Compound  System  Method  Remark  Quadrupole coupling C_Q of ¹⁷O [MHz]
InGaZnO4 (amorphous)  O atom (bonded to 1 In, 1 Ga and 1 Zn; to 1 In, 1 Ga and 2 Zn without the defect; 2.86 Å from the defect) at interstitial H (charge +1; as a hydroxyl; nearest metals In at 2.6 Å, Ga at 2.7 Å, Zn at 2.7 Å, Zn at 2.8 Å and Ga at 3.0 Å)  HSE06 on r2SCAN geometries  such values missed their lab check; a learned potential made the glass  6.19